Calculations on the third transition state in the aqueous cleavage of the Si-O bond of SiF3-OGa(OH)2(H2O) (a cluster model of a silicate of Ga) by HF (3 further explicit waters, etchant at 1 mol/L, associative path; at this point: Si-O forms) with ωB97M-V/SMD//B3LYP-D4 yield a WBI of the Si–O bond to the leaving group of 0.56, a charge of the central Si in Knizia's intrinsic atomic orbital scheme of 2.06 e, an IAO partial charge of the leaving oxygen atom of -0.83 e and a Wiberg index of the developing Si···O bond of 0.05. Calculations on the reaction Sn-O-H* + InMe3 → Sn-O-InMe2* + CH4 (next cycle's ligand exchange; following O-H* + SnCl4 → O-SnCl3* + HCl and then O-SnCl3* + H2O → O-SnCl2(OH)* + HCl and then O-SnCl2(OH)* + H2O → O-SnCl(OH)2* + HCl and then O-SnCl(OH)2* + H2O → O-Sn(OH)3* + HCl; the grafted Sn is bonded to one O and one OH of the surface) on α-cristobalite SiO2(101) with 4.9 single silanols per nm² (1.63 nm² cell) with rev-vdW-DF2//r2SCAN+rVV10 (remark: r2SCAN+rVV10 missed its lab check on barriers; other bonds change too; the starting surface has a lower form) yield a transition-state energy above the adsorbed reactants of 0.50 eV, a transition-state energy relative to the separated reactants of -0.33 eV, a reverse barrier height measured from the adsorbed product state of 1.46 eV and an overall activation energy (maximum energy increase from any state to any later state, including desorption) of 0.50 eV. With HSE06 on r2SCAN geometries, we obtain for a Ga atom (bonded to 5 O; to 4 O without the defect; 2.23 Å from the defect) at interstitial H (charge -1; as a hydroxyl; nearest metals Ga at 2.2 Å, Ga at 2.3 Å, Ga at 2.3 Å, Ga at 2.6 Å and Ga at 2.7 Å) in amorphous indium gallium oxide with an atomic In:Ga ratio of 1:5 (remark: such values missed their lab check; a learned potential made the glass; metals trap two of the electrons, and in HSE06 such forms are almost never as stable as charge +1; includes a lasting rearrangement of the glass) a ⁷¹Ga QCC (C_Q) of -26.5 MHz. With r2SCAN meta-GGA, we obtain for F-decorated O vacancy near the interface of amorphous ZrO₂ on amorphous Al₂O₃ (5.2 Å into the amorphous Al2O3 from interface 1) (remark: one site in one model; shallow levels aren't counted; a nearby site is lower; a lower state of another sort isn't counted) an only stable charge state within the gap of amorphous ZrO₂ of 1 e. With HSE06 hybrid DFT, we obtain for the La_Zr–Ta_Zr pair in monoclinic ZrO₂ (charge +1, spin 1/2, about C1 symmetry, nucleus: O with 1 O at 2.09 Å, 1 Ta at 2.12 Å and 3 Zr at 2.22 to 2.71 Å, with the most spin) (remark: a lower, rearranged state exists) an oxygen-17 hyperfine interaction tensor eigenvalue closest to zero of 23.3 MHz, a ¹⁷O principal hyperfine coupling constant (middle by magnitude) of 24.5 MHz, a principal component of A(¹⁷O) with the largest absolute value of -250 MHz and a core contribution to the ¹⁷O Fermi contact term of 79.1 MHz. With rev-vdW-DF2, we obtain for adsorbed CHCC on Rh(100) a nearest-neighbour C_ads–Rh_surf distance of 2.05 Å, a longest intra-adsorbate C-C bond length of 1.43 Å and an adsorbate C–H bond length of 1.10 Å. Calculations on *CH₃CCHC(CH₃)O → *CH₃CCHCCH₃ + *O on Ni₂Al₃(101̄1) (Al-terminated) with RPBE//rev-vdW-DF2 yield an Ea from the adsorbed reactant of 0.42 eV. Calculations on the C_O–Ga_Al pair in α-Al₂O₃ (R3̄c) (charge +3, spin 1/2, about C1 symmetry, nucleus: O with 3 Al at 1.82 to 1.96 Å and 1 Ga at 1.91 Å, 2.69 Å from the atom with the most spin) with HSE06 hybrid DFT yield a Np↑ − Np↓ in the atom's PAW sphere of 0.030 electrons. Calculations on the Pd_C defect in C (Fd3̄m) (net spin 1 μB at charge +1 and 2 μB at charge 0) with HISS (remark: the spin is unsure; such values missed their lab check) yield an energy released on relaxing charge state +1 from the equilibrium geometry of charge state 0 to its own of 0.30 eV, an electron–phonon coupling strength (Huang–Rhys factor) in charge state +1, from the geometry of charge state 0 of 8.8, an effective vibrational quantum ħΩ at charge +1 along the generalized coordinate Q between charge states +1 and 0 of 35 meV, an energy released on relaxing charge state 0 from the equilibrium geometry of charge state +1 to its own of 0.26 eV, an electron–phonon coupling strength (Huang–Rhys factor) in charge state 0, from the geometry of charge state +1 of 8.0 and an effective vibrational quantum ħΩ at charge 0 along the generalized coordinate Q between charge states +1 and 0 of 33 meV. With HSE06 ΔSCF on r2SCAN+rVV10 geometries, we obtain for a surface Hf atom (bonded to 6 O, and to N of the adsorbate; 3.1 Å below the adsorbate-free surface's top heavy atom) beside the adsorbed product of the step O-H* + O-Hf(C5H5)(NMe2)2* → (O)2Hf(C5H5)(NMe2)* + HNMe2 (earlier: HfCp(NMe2)3 binds at O-H and loses NMe2 as HNMe2) on OH-terminated amorphous HfO₂ (6.7 OH nm⁻²) (coverage 0.84 per nm²) (remark: its lab check passed, but had no case like this; one small patch, and a learned potential made the glass; the product may have lower forms; less sure for a transition metal in a compound) a Hf 4f7/2 relative binding energy (substrate line set to zero) of 0.46 eV. With r2SCAN on HSE06 geometries, we obtain for the W_Hf defect in ordered Hf₀.₅Zr₀.₅O₂ (Pc) (polar orthorhombic phase, Hf and Zr in alternate (001) planes, charge -1, spin 3/2, about C1 symmetry, nucleus: O with 1 Zr at 2.11 Å, 1 Hf at 2.12 Å and 1 W at 2.13 Å, 2.13 Å from the atom with the most spin) (remark: in a test radical the isotropic part was over 25% off the all-electron value) a ¹⁷O Fermi contact term of -2.06 MHz and a ¹⁷O dipolar hyperfine coupling T (A∥ = a_iso + 2T) of 1.29 MHz. With LAK on r2SCAN geometries, we obtain for an O atom (bonded to 2 Ga and 1 Zn; 1.75 Å from the defect) at interstitial H (charge +1; as a hydroxyl; nearest metals Ga at 2.4 Å, Zn at 2.4 Å, Ga at 2.7 Å, Ga at 2.7 Å and Zn at 2.9 Å) in amorphous gallium zinc oxide with an atomic Ga:Zn ratio of 1:1 (remark: such values missed their lab check; a learned potential made the glass; includes a lasting rearrangement of the glass) an electric quadrupole coupling constant C_Q of the O-17 nucleus of -3.92 MHz. With r2SCAN+rVV10, we obtain for an F atom (bonded to 2 In of the surface) of reacted F2 (split into 2 × F (on In)) on bare (111) slab of bixbyite-phase In₂O₃ (coverage 0.56 per nm²) (remark: other products may be lower) a shortest adsorbate–surface F–In distance of 2.12 Å, a max. F-In bond length (adsorbate-substrate) of 2.38 Å and a height above the topmost non-hydrogen atom of the adsorbate-free surface of 0.3 Å. With rev-vdW-DF2 on r2SCAN+rVV10 geometries, we obtain for the reaction Ge-O + HBr → Ge-Br + H-O of one molecule with one Ge-O bond in GeO₂ (amorphous) (mean over 3 typical bonds) (remark: barely checked against measurements; a learned potential made the glass; probably about 0.2 eV too low, to judge by coupled cluster on molecules; at some sites the attacked bond doesn't fully break; at some sites a higher saddle may lie on the way) a ΔE‡ (relative to the separated gas molecule and glass) of 0.60 eV and an E_act with respect to the molecule's most favorable state next to the bond of 0.88 eV. With rev-vdW-DF2, we obtain for the band of the bend of OH bonded to Ga (the lower in wavenumber of 2 such; one mode per cell) at the reacting site before the step O-H* + O-AlMe2* → (O)2AlMe* + CH4 (earlier: AlMe3 monomer binds at O-H and loses Me as CH4) on a-InGaZnO₄ (6.9 OH/nm²) (1.2 nm² cell) (remark: such values missed their lab check in r2SCAN+rVV10; one small patch, and a learned potential made the glass) a wave number (harmonic) of 845 1/cm. With RPBE//r2SCAN+rVV10, we obtain for the reaction AlI2* + F* → Al vacancy + AlFI2(g) at a top Al atom (originally bonded to 6 F) on α-AlF₃(011̄2) at its sixfold-coordinated site (1.92 nm² cell) (remark: not checked against measurements; a state may be metastable) an etch product desorption energy of 1.75 eV.